DFT results

formula  symmetry  system  theory  remark  result  experiment
LiMgGaF6  P42nm  -  r2SCAN0  -  theoretical VBM–CBM gap 10.34 eV  -
AgSbTe2  P4/mmm  -  r2SCAN+rVV10  -  theoretical VBM–CBM gap 0.00 eV  AgSbTe2 (Fm-3m): band gap = 0.01 eV (very narrow gap, indirect)
Pm2SiO4Se  Pbcm  -  DFT (r2SCAN)  -  average volume per atom 15.1 Å3/atom  -
Sr6BiAl(BO3)6  R-3  -  hybrid DFT (HSE06)  -  theoretical VBM–CBM gap 5.56 eV  -
Y2Ni4GaSi3(113)  P-4m2  no spin  DFT (r2SCAN)  -  γ_surf 1.76 J m⁻²  -
La3Au3Sb4  I-43d  -  phonons at Γ and the response to a field (r2SCAN)  -  static relative permittivity supplied to AMSET 28.7; effective polar optical phonon energy ħω_po 13 meV  -
Mg2Ga2Se2S3  P1  -  DFT (r2SCAN)  -  total magnetic moment per atom 0.00 μB/atom  -
Sc2MgSi2  P4/mbm  -  phonons alone in r2SCAN, at 300 K  -  r2SCAN electron mean free path at 300 K, including any spin-orbit correction 10.2 nm; ρph(300 K) from r2SCAN with any SOC correction 29.42 μΩ·cm  -
Ba3NiTa2O9  P-3m1  -  r2SCAN+U, quasi-harmonic to first order  -  orientation-averaged CLTE at 300 K calculated with r²SCAN+U 9.2 10⁻⁶/K; r²SCAN+U average coefficient of linear thermal expansion between 300 and 1000 K 10.26 10⁻⁶/K; mode-averaged Gruneisen parameter ⟨γ⟩ at T = 300 K calculated with r²SCAN+U 1.68; αK_T at 300 K from r²SCAN+U 4.14 MPa/K  -
NaTi8O13  R-3  -  r2SCAN+DMFT at 600 K with no U on the anions  -  ratio of DMFT to DFT optical spectral weight up to 0.5 eV 89 %; visible light transmittance of a 10 nm metal film (DMFT) 82 %; solar absorptance αs of a planar surface (DMFT) 52.7 %; absorption coefficient at a wavelength of 5000 nm from dynamical mean-field theory 10.5 per μm; reflectivity at 5000 nm (DMFT) 62 %; paramagnetic gap from the DMFT optics calculation 0.0 eV  -
NiWO4  P2/c  temperature: 300, mass of: W, mass: 59.0  Boltzmann equation in r2SCAN, with W's mass set to 59  without scattering by spins  Tr(κph)/3 at T = 300 K from the phonon Boltzmann equation at the r2SCAN level, with one atomic species assigned a different mass 10.89 W/mK; r2SCAN Boltzmann-transport lattice thermal conductivity κl along the best-conducting direction at 300 K after mass substitution on one element 14.30 W/mK; κ_lat along the lowest-conductivity axis (T = 300 K, BTE, r²SCAN, mass of one atomic species changed) 8.62 W/mK; ratio of maximum to minimum directional lattice thermal conductivity at 300 K from the Boltzmann transport equation with r2SCAN and an altered atomic mass for one element 1.66; κ_lat (avg., isotopically pure, 300 K, r2SCAN-BTE, mass of one element modified) 11.00 W/mK; κL along a at 300 K (BTE, r2SCAN, one element's mass modified) 9.81 W/mK  -
YTaB4  P6/mmm  -  r2SCAN, for the best-conducting or the mean polarisation  above a zero of ε1 at 1.12 eV that is too damped to count  Epl of the lowest plasmon mode (best-conducting or average polarization) 20.57 eV  -
Ta3Mo  Immm  -  r2SCAN with the coupling to phonons  -  electronic specific heat coefficient γ calculated with r2SCAN 12.80 mJ/(mol K²)  -
beta-ThNi2P2  -  -  Meep, on r2SCAN+rVV10  -  wire-grid polarizer extinction ratio at 365 nm 31.2 dB; wire-grid polarizer transmittance at 365 nm 65 %  -
ZrOSe  P213  -  DFT (r2SCAN)  -  density ρ 6.19 g/cm^3; energy above the convex hull of competing phases 34 meV atom⁻¹; cohesion energy 6.31 eV/atom  -
monoclinic V6C5  C2/m  -  DFT (r2SCAN)  -  electron-phonon resistivity at 300 K along the direction of highest conductivity 25.39 μΩ·cm  -